formula & method & remark & Φ$_{Bn}$ [eV] & Φ$_{Bp}$ [eV] \\
\hline
nickel disilicide on boron arsenide (001) & r2SCAN with HSE06 band edges & this method failed a lab check: a barrier's change between two contacts on one III–V crystal; this method failed a lab check: a barrier's change between two nitrides or other such compounds on Si or Ge & 1.40 & 0.362 \\
Im-3m K(111) on Fm-3m Cs2GeF6(111), fit 2 & r2SCAN+rVV10 with HSE06 band edges & this method failed a lab check: a barrier's change between two metals on one substrate & 0.183 & 8.61 \\